First-principles data

Within r²SCAN+rVV10, MnSn₄Te₅ (I4) is found to have a Mn-projected spin moment magnitude from a calculation with spin-orbit coupling of 4.48 Bohr magnetons. CdCm₆Si₂S₁₄ (P3) was studied in DFT (r2SCAN), where its Cm spin moment magnitude (with SOC) equals 6.56 Bohr magnetons. CuMoTeO₆ (P4̄2₁m) was studied in r²SCAN+U+rVV10, where its Cu-projected spin moment magnitude from a calculation with spin-orbit coupling equals 0.76 Bohr magnetons and its total spin magnetic moment with spin-orbit coupling equals 1.00 μB per formula unit. Within DFT (r2SCAN), NiPt₆Ge (Fmmm) is found to have a Ni-projected spin moment magnitude from a calculation with spin-orbit coupling of 0.73 Bohr magnetons, a Pt-projected spin moment magnitude from a calculation with spin-orbit coupling of 0.11 Bohr magnetons and a total spin magnetic moment with spin-orbit coupling of 1.30 μB per formula unit. V₄Fe₄Ir₅ (I4/m) was studied in DFT (r2SCAN), where its V-projected spin moment magnitude from a calculation with spin-orbit coupling equals 0.92 Bohr magnetons, its Fe-projected spin moment magnitude from a calculation with spin-orbit coupling equals 2.92 Bohr magnetons, its Ir-projected spin moment magnitude from a calculation with spin-orbit coupling equals 0.21 Bohr magnetons and its total spin magnetic moment with spin-orbit coupling equals 8.34 μB per formula unit. Within DFT (r2SCAN), Hf₈Fe₂Pt (C2/m) is found to have a Fe-projected spin moment magnitude from a calculation with spin-orbit coupling of 0.68 Bohr magnetons. Within r²SCAN+U, Rb3UF7 (Cm) is found to have a U-projected spin moment magnitude from a calculation with spin-orbit coupling of 1.58 Bohr magnetons and a total spin magnetic moment with spin-orbit coupling of 1.90 μB per formula unit. Within r²SCAN+rVV10, KBeTiTe₃ (P2₁/m) is found to have a Ti-projected spin moment magnitude from a calculation with spin-orbit coupling of 0.91 Bohr magnetons and a total spin magnetic moment with spin-orbit coupling of 1.00 μB per formula unit. Ce₃PdPt₂InSn₂ (Amm2) was studied in DFT (r2SCAN), where its Ce-projected spin moment magnitude from a calculation with spin-orbit coupling equals 0.88 Bohr magnetons. Within DFT (r2SCAN), Li3PaU3S8 (R-3m) is found to have a Pa-projected spin moment magnitude from a calculation with spin-orbit coupling of 0.76 Bohr magnetons, a U-projected spin moment magnitude from a calculation with spin-orbit coupling of 2.35 Bohr magnetons and a total spin magnetic moment with spin-orbit coupling of 9.60 μB per formula unit. CoRh₂Ir (I4/mmm) was studied in DFT (r2SCAN), where its Co-projected spin moment magnitude from a calculation with spin-orbit coupling equals 2.10 Bohr magnetons. InPu₂F₈ (Cm) was studied in r²SCAN+U, where its Pu-projected spin moment magnitude from a calculation with spin-orbit coupling equals 3.87 Bohr magnetons and its total spin magnetic moment with spin-orbit coupling equals 8.68 μB per formula unit. BaZnAm₂O₅ (I4/mcm) was studied in DFT (r2SCAN), where its Am-projected spin moment magnitude from a calculation with spin-orbit coupling equals 5.16 Bohr magnetons and its total spin magnetic moment with spin-orbit coupling equals 11.66 μB per formula unit. BaFeIrAs₂ (I4̄m2) was studied in DFT (r2SCAN), where its Fe-projected spin moment magnitude from a calculation with spin-orbit coupling equals 2.86 Bohr magnetons. Na₂U₂HfS₆ (C2/m) was studied in DFT (r2SCAN), where its U-projected spin moment magnitude from a calculation with spin-orbit coupling equals 2.31 Bohr magnetons, its Hf-projected spin moment magnitude from a calculation with spin-orbit coupling equals 0.15 Bohr magnetons and its total spin magnetic moment with spin-orbit coupling equals 5.77 μB per formula unit. Tl₄CrBr₆ (P4/mnc) was studied in r²SCAN+U+rVV10, where its Cr-projected spin moment magnitude from a calculation with spin-orbit coupling equals 3.57 Bohr magnetons. Within r²SCAN+U, Mn₂AmCmO₆ (Pmn2₁) is found to have a Mn-projected spin moment magnitude from a calculation with spin-orbit coupling of 3.35 Bohr magnetons, an Am-projected spin moment magnitude from a calculation with spin-orbit coupling of 5.17 Bohr magnetons, a Cm spin moment magnitude (with SOC) of 6.21 Bohr magnetons and a total spin magnetic moment with spin-orbit coupling of 4.57 μB per formula unit. RbOsF₈ (P4/nmm) was studied in DFT (r2SCAN), where its Os-projected spin moment magnitude from a calculation with spin-orbit coupling equals 0.46 Bohr magnetons. Hf₄FeZn₃ (P4/mmm) was studied in DFT (r2SCAN), where its Fe-projected spin moment magnitude from a calculation with spin-orbit coupling equals 1.64 Bohr magnetons. Within r²SCAN+rVV10, Rb₂HgTcCl₆ (C2/m) is found to have a Tc-projected spin moment magnitude from a calculation with spin-orbit coupling of 2.05 Bohr magnetons. SrVTeO₆ (P3̄1c) was studied in DFT (r2SCAN), where its V-projected spin moment magnitude from a calculation with spin-orbit coupling equals 0.77 Bohr magnetons. Np2Rh3Ir3 (Pmmm) was studied in DFT (r2SCAN), where its Np-projected spin moment magnitude from a calculation with spin-orbit coupling equals 2.27 Bohr magnetons. Within DFT (r2SCAN), NaRa₂PuO₆ (Fm3̄m) is found to have a Pu-projected spin moment magnitude from a calculation with spin-orbit coupling of 1.07 Bohr magnetons. RbCaPuCl₆ (P3̄1c) was studied in r²SCAN+U, where its Pu-projected spin moment magnitude from a calculation with spin-orbit coupling equals 4.56 Bohr magnetons and its total spin magnetic moment with spin-orbit coupling equals 4.86 μB per formula unit. Within r²SCAN+rVV10, Mn₃IrTe₈ (R3̄m) is found to have a Mn-projected spin moment magnitude from a calculation with spin-orbit coupling of 3.59 Bohr magnetons, a Te-projected spin moment magnitude from a calculation with spin-orbit coupling of 0.16 Bohr magnetons and a total spin magnetic moment with spin-orbit coupling of 9.00 μB per formula unit. Fe₂Ni₈Sn (C2/m) was studied in DFT (r2SCAN), where its Fe-projected spin moment magnitude from a calculation with spin-orbit coupling equals 3.10 Bohr magnetons and its total spin magnetic moment with spin-orbit coupling equals 10.24 μB per formula unit. Within DFT (r2SCAN), HfCoSn (F4̄3m) is found to have a Co-projected spin moment magnitude from a calculation with spin-orbit coupling of 1.00 Bohr magnetons. Within r²SCAN+U, Fr₂NaCoF₆ (C2/m) is found to have a Co-projected spin moment magnitude from a calculation with spin-orbit coupling of 3.15 Bohr magnetons. Within r²SCAN+U, CeMnPuO₆ (P4₂nm) is found to have a Mn-projected spin moment magnitude from a calculation with spin-orbit coupling of 3.38 Bohr magnetons, a Pu-projected spin moment magnitude from a calculation with spin-orbit coupling of 2.59 Bohr magnetons and a total spin magnetic moment with spin-orbit coupling of 6.84 μB per formula unit. Within DFT (r2SCAN), WFe₂Ni (I4̄m2) is found to have a W-projected spin moment magnitude from a calculation with spin-orbit coupling of 0.45 Bohr magnetons, a Ni-projected spin moment magnitude from a calculation with spin-orbit coupling of 0.19 Bohr magnetons and a total spin magnetic moment with spin-orbit coupling of 3.33 μB per formula unit. Within DFT (r2SCAN), Fe2Co2Pt3 (Cmmm) is found to have a Fe-projected spin moment magnitude from a calculation with spin-orbit coupling of 3.24 Bohr magnetons, a Co-projected spin moment magnitude from a calculation with spin-orbit coupling of 2.11 Bohr magnetons, a Pt-projected spin moment magnitude from a calculation with spin-orbit coupling of 0.39 Bohr magnetons and a total spin magnetic moment with spin-orbit coupling of 11.38 μB per formula unit. Tl₃Bi₂NpS₆ (C2/m) was studied in r²SCAN+rVV10, where its Np-projected spin moment magnitude from a calculation with spin-orbit coupling equals 3.45 Bohr magnetons.